* orthorhombic K₂LiVS₄ in #70, +2% biaxial strain parallel to (001): r2SCAN+rVV10 electron band mass 1.69 m_0